Computed values

Ta on W's site beside O on Se's site in free-standing monolayer 2H-WSe2 / HSE06 (remark: such sites, shapes and spins missed their lab check) / nearest-neighbor Ta–O distance in charge state 0: 2.02 Å / net atomic charge of Ta from Bader analysis, charge state 0: 1.84 e / nearest-neighbor O–Ta distance in charge state 0: 2.02 Å / net atomic charge of O from Bader analysis, charge state 0: -1.20 e / M_tot (spin only, q = -1): 0.0 μ_B / nearest-neighbor Ta–O distance in charge state -1: 2.07 Å
cubic perovskite TiSrO3, Ta on the Sr site / HSE06 / shortest Ta–O bond length, q = +3: 1.96 Å / off-center distance of the Ta dopant, charge state +3: 0.61 Å